Within r2SCAN, Cs2IrI2Br4 in I4/mmm is found to have a spin wave stiffness D of 534 meV Å² and an exchange stiffness constant Aex of 0.69 pJ/m.

Within r2SCAN, orthorhombic ZrFeSi in Pnma, orthorhombic is found to have a spin wave stiffness D of 593 meV Å² and an exchange stiffness constant Aex of 10 pJ/m.

cubic SrCaFeSnO6 in F-43m, cubic was studied in r2SCAN, where its spin wave stiffness D equals 264 meV Å² and its exchange stiffness constant Aex equals 3.5 pJ/m.

Within r2SCAN, CsIrCl6 in R-3m is found to have a spin wave stiffness D of 337 meV Å² and an exchange stiffness constant Aex of 1.2 pJ/m.

Within r2SCAN, cubic Ca4Ag3F12 in Im-3, cubic is found to have a spin wave stiffness D of 25 meV Å² and an exchange stiffness constant Aex of 0.03 pJ/m.

Within r2SCAN, orthorhombic Cr2CoIr5 in Amm2, orthorhombic is found to have a spin wave stiffness D of 5080 meV Å² and an exchange stiffness constant Aex of 15 pJ/m.

Within r2SCAN, B2 VMn (remark: may be wrong, to judge by measurements) is found to have a spin wave stiffness D of 19200 meV Å² and an exchange stiffness constant Aex of 62 pJ/m.

Within r2SCAN, orthorhombic YSc3Ga2 in Pmc21, orthorhombic is found to have a spin wave stiffness D of 676 meV Å² and an exchange stiffness constant Aex of 4.4 pJ/m.

Within r2SCAN, hexagonal Rb6KO4 in P63mc, hexagonal is found to have a spin wave stiffness D of 369 meV Å² and an exchange stiffness constant Aex of 0.57 pJ/m.

Within r2SCAN, monoclinic KZr2F8 in C2/m, monoclinic is found to have a spin wave stiffness D of 212 meV Å² and an exchange stiffness constant Aex of 0.62 pJ/m.

Within r2SCAN, trigonal K3NaMn2Cl9 in P-3m1, trigonal is found to have a spin wave stiffness D of 111 meV Å² and an exchange stiffness constant Aex of 1.1 pJ/m.

Within r2SCAN, K3Li2ScF9 in P-3m1 is found to have a spin wave stiffness D of 122 meV Å² and an exchange stiffness constant Aex of 0.25 pJ/m.